First-principles data

Crystal	Symmetry	System	Method	Remark	Result	experimental value
rhombohedral Hf2CSb	No. 166	Si incorporated on the Sb sublattice, 1 in every 7 substituted	optB88-vdW	-	DOS within ~0.4 eV of EF 0.531 states/eV per atom	-
hexagonal FrYPo2	No. 194	neutral H at an interstitial site, cell size N_atoms = 32	r²SCAN	doubtful: the moment doesn't fit the electron count, so bands are partly filled on this k-mesh	calculated largest energy gap near the Fermi level 0.852 eV; calculated E_LUMO − E_HOMO 0.000 eV	-
tetragonal KMnCl3	No. 127	-	r²SCAN	not the ground state	ΔHf -1.88 eV atom⁻¹	KMnCl3 (phase not stated): formation enthalpy -223.4 kcal/mol (298 K, solution calorimetry)
tetragonal Pt3CuAl2	No. 123	neutral vacancy on the Cu sublattice, cell size N_atoms = 24	HSE	-	DOS within ~0.4 eV of EF 0.235 states/eV per atom	-
tetragonal TiTaSb	No. 139	(001) facet, 21.4 Å thick film	vdW-DF-cx	doubtful: it includes the strain energy of another functional's geometry	surface energy 1.03 J/m²	-
tetragonal TaIrZn2	No. 119	neutral antisite Ir on the Zn sublattice (site 2 of 2), cell size N_atoms = 32	LDA	-	calculated E_LUMO − E_HOMO 0.000 eV	-
CsRbLa2O4	P-6m2	(11-20) surface, 5.6 Å film	HSE	-	surface energy 0.71 J/m²	-
SrAu2AgZn2	P-3m1	(11-20) surface, 8.9 Å film	LDA	doubtful	DOS within ~0.2 eV of EF 0.443 states/eV per atom	-
orthorhombic InCrO3	No. 62	(100) facet, 5.4 Å thick film	GGA-PBEsol	not the ground state	total magnetic moment per atom 0.59 μB per atom	-
orthorhombic CsHg2InSe4	No. 23	(001) facet, 13.8 Å thick film	WC	doubtful: it includes the strain energy of another functional's geometry	surface energy 0.14 J/m²	-
orthorhombic GaAsO4	No. 20	(110) facet, 15.0 Å thick film	optPBE-vdW	-	ionization potential (IP) 8.75 eV	-
tetragonal Er2Ru3AuSn2	No. 115	-	PET-OMat-S (machine-learned potential)	-	bulk modulus B0 135 GPa	-